reaction Ni(iPr-dad)2* → Ni(CH3CH(CH3)NCHCHNC(CH3)CH3)(iPr-dad)* + H* on Ni/Si-terminated NiSi(111) precovered with 13.0 Si per nm², 1.54 nm² cell, iPr-dad: 1,4-diisopropyl-1,4-diazabutadiene
functional: r2SCAN+rVV10//rev-vdW-DF2
remark: this method puts whole depositions too far uphill; the surface itself rearranges; the search may have missed a lower arrangement of the layer
reaction energy for separately adsorbed reactants and products: -2.04 eV

gaseous bis(cyclopentadienyl)strontium (SrCp2), C atom (bonded to H, 2 C and Sr; one of 10 alike), isolated molecule
functional: RPBE ΔSCF on r2SCAN+rVV10 geometries
remark: its lab check passed, but lacked some of these elements
EB(C 1s) (E_vac = 0, calibrated to one experimental line): 289.41 eV
C 1s binding energy shift relative to C bonded to 4 H in gas-phase CH4: -1.43 eV

free pair of neutral selenium and bromine atoms, lowest electronic state found, spin-unrestricted
functional: scalar-relativistic r2SCAN
⟨S²⟩(R = 0.7 Å): 0.77
⟨S²⟩(R = 0.8 Å): 0.76
⟨S²⟩(R = 0.9 Å): 0.76
⟨S²⟩(R = 1 Å): 0.76
⟨S²⟩(R = 1.1 Å): 0.76
⟨S²⟩(R = 1.2 Å): 0.76

clean β-Mo2N(001) surface, surface Mo atom (bonded to 3 N; 0.3 Å below the surface's top heavy atom; one of 8 alike)
functional: r2SCAN ΔSCF on r2SCAN+rVV10 geometries
remark: its lab check passed, but had no case like this
EB(Mo 3d5/2) − EB(substrate Mo 3d5/2): -0.07 eV
Mo 3d5/2 initial-state shift vs. the substrate line: -0.06 eV
final-state contribution to the Mo 3d5/2 core-level shift relative to the substrate peak: -0.01 eV